First-principles data

At the r2SCAN+rVV10 level, CeTl₂Se₃ [P2₁/m] shows a K$_0$ of 32 GPa.
At the r2SCAN+rVV10 level, Sr$_2$CdSbP [Cmc2$_1$] shows a calculated density of 4.88 g/cm³, a decomposition energy (negative if stable) of 3 meV atom⁻¹ and a cohesive energy of the solid of 3.37 eV atom⁻¹.